First-principles data

Co3RuNi4Si4 in P-1, (100) biaxial strain, ε = -2% by PBEsol → electronic density of states near the Fermi level (within about 0.4 eV) 0.757 states/eV per atom, E_strained − E_unstrained 9.027 meV per atom, ⟨σ_∥⟩ (tension positive) -6.644 GPa